{"compound": "monoclinic AgZnGaS3(010) surface", "space_group": "Cm, no. 8", "system": "7.6 Å film", "method": "PBEsol", "calculated band gap E_g [eV]": 1.9}
{"compound": "hexagonal La3AgAl3Ge2", "space_group": "P-62m, no. 189", "method": "HSE03", "calculated band gap E_g [eV]": 0.0}
{"compound": "tetragonal Ir3Ni", "space_group": "I4/mmm, no. 139", "method": "HISS+SOC", "calculated band gap E_g [eV]": 0.0}
{"compound": "monoclinic Nb9Te4Se2", "space_group": "C2/m, no. 12", "method": "r2SCAN+D3(BJ)", "calculated band gap E_g [eV]": 0.0}
{"compound": "tetragonal CaCo2B2N(100) surface", "space_group": "I4/mmm, no. 139", "system": "6.9 Å film", "method": "HSE12s", "calculated band gap E_g [eV]": 0.0}
{"compound": "Cu2RhI6", "space_group": "R-3", "method": "HISS+SOC", "calculated band gap E_g [eV]": 0.0}
{"compound": "orthorhombic-I HfO2(010) surface", "system": "5.0 Å film", "method": "GW (G0W0@PBEsol)", "calculated band gap E_g [eV]": 5.9, "expt.": "bulk HfO2 (phase not stated): band gap 5.9 eV"}
{"compound": "Ca2ZnNSb", "space_group": "P21/m", "method": "PBEsol", "remark": "doubtful: the gap is so narrow that the bands may be crossed or inverted", "calculated band gap E_g [eV]": 0.1}
{"compound": "tetragonal BaIr2GaSn(100) surface", "space_group": "P4/nmm, no. 129", "system": "6.6 Å film", "method": "HSE06", "calculated band gap E_g [eV]": 0.0}
{"compound": "rhombohedral Co3Al4(10-11) surface", "space_group": "R-3m, no. 166", "system": "10.2 Å film", "method": "r2SCAN+rVV10", "calculated band gap E_g [eV]": 0.0}
{"compound": "Ni3Al2", "space_group": "Fdd2", "system": "(100) surface, 4.2 Å film", "method": "HSE06", "calculated band gap E_g [eV]": 0.0}
{"compound": "SrTa2O6", "system": "(010)-oriented slab, about 8 Å thick (on the ordered crystal's own axes)", "method": "sX-LDA", "calculated band gap E_g [eV]": 5.0}
{"compound": "orthorhombic Be4ZnCd3S2Te6", "space_group": "Fmm2, no. 42", "method": "HSE06", "calculated band gap E_g [eV]": 2.1}
{"compound": "monoclinic Ga5AlP4As2(010) surface", "space_group": "Cm, no. 8", "system": "17.5 Å film", "method": "r2SCAN", "calculated band gap E_g [eV]": 1.3}
{"compound": "Cd3ZnS4", "space_group": "R3m", "system": "(11-20) surface, 4.0 Å film", "method": "HISS", "calculated band gap E_g [eV]": 3.6}
{"compound": "AlAsO4", "space_group": "P21", "method": "r2SCAN", "calculated band gap E_g [eV]": 5.0}